{"compound": "bare Al(111)", "system": "reaction GaMe3 → GaMe2* + Me* (dissociative adsorption), 1.10 nm² cell", "method": "r2SCAN+rVV10", "R(Ga-C) in the transition-state geometry, bond broken [Å]": 2.62, "lower bound on the magnitude of the imaginary frequency at the transition state [cm^-1]": 102}